Computed values

According to r2SCAN+D3(BJ), an ultrathin sheet of PoSbBr in No. 156 (4 layers) has a cleavage energy of 0.64 J/m2.